Computed values

Calculations on C₁₄H₈Cl₂N₄ (#14) with r2SCAN+rVV10 yield an electrons per atom (filled shells, C 2p) of 2.7, a band centre from the valence band top (filled shells, C 2p) of -4.89 eV, an electrons per atom (filled shells, H 1s) of 0.7, a band centre from the valence band top (filled shells, H 1s) of -5.70 eV, an electrons per atom (filled shells, N 2p) of 3.1 and a band centre from the valence band top (filled shells, N 2p) of -4.45 eV.

Calculations on SnAuSc₄N (#63) with r²SCAN yield an electrons per atom (filled shells, Sn 5p) of 3.5, a band centre from the Fermi level (filled shells, Sn 5p) of -2.14 eV, an electrons per atom (filled shells, N 2p) of 4.2 and a band centre from the Fermi level (filled shells, N 2p) of -4.15 eV.

Calculations on MgTe (#166) with r2SCAN+rVV10 yield an electrons per atom (filled shells, Te 5s) of 1.9, a band centre from the valence band top (filled shells, Te 5s) of -10.31 eV, an electrons per atom (filled shells, Te 5p) of 5.2 and a band centre from the valence band top (filled shells, Te 5p) of -1.82 eV.

Calculations on Ga₃NiTi₄ (#25) with r²SCAN yield an electrons per atom (filled shells, Ga 4p) of 2.5 and a band centre from the Fermi level (filled shells, Ga 4p) of -3.04 eV.

With r²SCAN, we obtain for Sn₂CuMgLa (#119) an electrons per atom (filled shells, La 5d) of 2.2, a band centre from the Fermi level (filled shells, La 5d) of -2.39 eV, an electrons per atom (filled shells, La 4f) of 0.2, a band centre from the Fermi level (filled shells, La 4f) of -1.50 eV, an electrons per atom (filled shells, Cu 3d) of 9.8 and a band centre from the Fermi level (filled shells, Cu 3d) of -3.23 eV.

Calculations on Zn₉Sc₂Sr (#166) with r²SCAN yield an electrons per atom (filled shells, Sc 3d) of 2.1, a band centre from the Fermi level (filled shells, Sc 3d) of -1.44 eV, an electrons per atom (filled shells, Zn 3d) of 10 and a band centre from the Fermi level (filled shells, Zn 3d) of -7.50 eV.

Calculations on CaPt2Al9 (I41/amd) with r²SCAN yield an electrons per atom (filled shells, Pt 5d) of 9.0, a band centre from the Fermi level (filled shells, Pt 5d) of -4.95 eV, an electrons per atom (filled shells, Al 3p) of 2.3 and a band centre from the Fermi level (filled shells, Al 3p) of -4.41 eV.

Calculations on La2Rh3GaSi4 (P-4m2) with r²SCAN yield an electrons per atom (filled shells, La 5d) of 2.2, a band centre from the Fermi level (filled shells, La 5d) of -2.70 eV, an electrons per atom (filled shells, La 4f) of 0.2, a band centre from the Fermi level (filled shells, La 4f) of -1.87 eV, an electrons per atom (filled shells, Rh 4d) of 8.4 and a band centre from the Fermi level (filled shells, Rh 4d) of -2.79 eV.

Calculations on Cu₂Ni₂Ca₃As₄ (#164) with r²SCAN yield an electrons per atom (filled shells, Ni 3d) of 8.9, a band centre from the Fermi level (filled shells, Ni 3d) of -2.00 eV, an electrons per atom (filled shells, Cu 3d) of 9.8, a band centre from the Fermi level (filled shells, Cu 3d) of -3.29 eV, an electrons per atom (filled shells, As 4s) of 1.7 and a band centre from the Fermi level (filled shells, As 4s) of -11.41 eV.

Calculations on Mo₆VTa₅ (#71) with r²SCAN yield an electrons per atom (filled shells, Ta 5d) of 3.9, a band centre from the Fermi level (filled shells, Ta 5d) of -2.10 eV, an electrons per atom (filled shells, V 3d) of 3.8, a band centre from the Fermi level (filled shells, V 3d) of -1.39 eV, an electrons per atom (filled shells, Mo 4d) of 5.3 and a band centre from the Fermi level (filled shells, Mo 4d) of -2.00 eV.

Calculations on SrLa3Ti4O12 (P1) with r2SCAN+U yield an electrons per atom (filled shells, La 5d) of 1.1, a band centre from the valence band top (filled shells, La 5d) of -5.36 eV, an electrons per atom (filled shells, La 4f) of 0.2, a band centre from the valence band top (filled shells, La 4f) of -4.33 eV, an electrons per atom (filled shells, Ti 3d) of 2.1 and a band centre from the valence band top (filled shells, Ti 3d) of -4.12 eV.

Calculations on Ba3AgSbO6 (R-3c) with r²SCAN yield an electrons per atom (filled shells, Sb 5p) of 1.1, a band centre from the valence band top (filled shells, Sb 5p) of -4.30 eV, an electrons per atom (filled shells, O 2p) of 5.2 and a band centre from the valence band top (filled shells, O 2p) of -2.14 eV.

With r²SCAN, we obtain for In₂Pd₄GdCa (#187) an electrons per atom (filled shells, In 5s) of 1.3, a band centre from the Fermi level (filled shells, In 5s) of -5.85 eV, an electrons per atom (filled shells, In 5p) of 2.1 and a band centre from the Fermi level (filled shells, In 5p) of -2.75 eV.

Calculations on NiLaCaSi (#160) with r2SCAN+rVV10 yield an electrons per atom (filled shells, Si 3p) of 3.3 and a band centre from the Fermi level (filled shells, Si 3p) of -2.54 eV.

Calculations on MnCs₄SbCl₁₂ (#123) with r2SCAN+U+rVV10 yield an electrons per atom (filled shells, Cs 5p) of 6.0, a band centre from the valence band top (filled shells, Cs 5p) of -7.08 eV, an electrons per atom (filled shells, Mn 3d) of 5.0, a band centre from the valence band top (filled shells, Mn 3d) of -3.92 eV, an electrons per atom (filled shells, Sb 5s) of 0.9 and a band centre from the valence band top (filled shells, Sb 5s) of -10.09 eV.

Calculations on AlCuSrS₃ (#11) with r²SCAN yield an electrons per atom (filled shells, Cu 3d) of 9.8, a band centre from the valence band top (filled shells, Cu 3d) of -2.37 eV, an electrons per atom (filled shells, Al 3p) of 1.7, an electrons per atom (filled shells, S 3p) of 5.0 and a band centre from the valence band top (filled shells, S 3p) of -3.76 eV.